{"compound": "a bilayer of WSSe (Se-W-S from the bottom) on WSSe (S-W-Se from the bottom) with its upper layer shifted 5/12 of the cell's long diagonal from AbA AbA stacking", "system": "under a vertical pressure of 2 GPa, sites lettered from the bottom, anions in capitals, AbA BcB is at 1/3", "method": "r2SCAN+rVV10", "remark": "not checked against measurements", "enthalpy relative to AbA BcB stacking [meV per unit cell]": 13.15, "interlayer distance between facing atomic planes [angstrom]": 3.160, "potential step (top vacuum minus bottom vacuum) [mV]": -37.5}